Simulation summary

Within HSE06 (partly with r2SCAN force constants) + T-matrix, Si-site Ca (Ca_Si) in 3C-silicon carbide in #216 (+1 charge state with 3 unpaired e⁻) (remark: not checked against measurements; the defect's scattering is probably a little low; a weak resonance can come from the cell's size; leaves out scattering by the defect's spin or reorientation; from a small supercell, whose images affect the defect strongly) is found to have a ν_res for phonon scattering of 2.3 THz.